First-principles data

formula; space group; case; method; calculated band gap E_g [eV]; measured
Y4BiP3S4; I-42m; -; SG4; 0.00; -
Ti3Al; Pmmn; (100) facet, 9.2 Å film; r2SCAN+rVV10; 0.00; bulk Ti3Al (P63/mmc): band gap = 0 eV (metallic, no gap)
HfPt2S6; R-3; -; GW (G0W0 from PBEsol); 2.01; -
PdNiSn; -; (010) thin film, about 9 Å thick (on the ordered crystal's own axes), with Au for the outermost Pd; DFT-r2SCAN; 0.00; -
GaAl2N2P; P3m1; (11-20) facet, 5.0 Å film; HISS; 2.15; -
TeO2; Ima2; (010) surface, 13.1 Å film; HISS; 4.38; bulk TeO2 (α, P41212): optical gap = 3.75 eV
VIrGa; P-62m; -; DFT-PBEsol; 0.00; -
Ir3Si; I4/mcm; -; DFT-HSE06; 0.00; -
LaScNi2Sn2; P-3m1; -; DFT-HSE06; 0.00; -
CrP4; C2/c; (001) facet, 7.9 Å film; PBEsol+DMFT; 0.00; -
Cu8GaSiGe; Imm2; -; DFT-HSE06; 0.00; -
cubic perovskite KNbO3; -; -; DFT-HSE06; 2.85; -